According to HSE06, cubic SrMgTl2 (space group Fm-3m, #225) has a volume of 28.5 Å3/atom.

According to r²SCAN+rVV10, BiHBr2 (space group P63/mmc) has a volume of 23.6 Å3/atom.

According to GFN1-xTB (tight binding), trigonal Si5C (space group P3m1, #156) has a volume of 18.3 Å3/atom.

According to PET-OMAD-S+D3(BJ) (machine-learned potential), orthorhombic N2O (space group Pnma, #62) (at 1 GPa) has a volume of 13.5 Å3/atom.